Simulation summary

orthorhombic MgO4Se (space group Cmcm), Mg-site Cr (Cr_{Mg}) by r2SCAN with HSE06 band edges (remark: further charges may be stable) -> transition level (0/-2) above Ev 4.16 eV, transition level (0/-2) below Ec 1.18 eV
trigonal F6GeK2, Ge-site Al (Al_{Ge}), under the most favorable growth conditions for the defect by r2SCAN with HSE06 band edges (remark: further charges may be stable) -> ΔEf(q = 0) with the Fermi energy at the VBM 0.14 eV
rhombohedral CrCuF6 (space group R-3), temp. 600 K by r2SCAN+U -> κL along a 5.4 W/(m K), LTC along the b-axis 5.4 W/(m K), c-axis lattice thermal conductivity 8.2 W/(m K)
Li2Se(111) deposited on PdSe(110) by r2SCAN+rVV10 -> ideal work of separation 0.25 J m-2, interface dipole (ID) -1.21 eV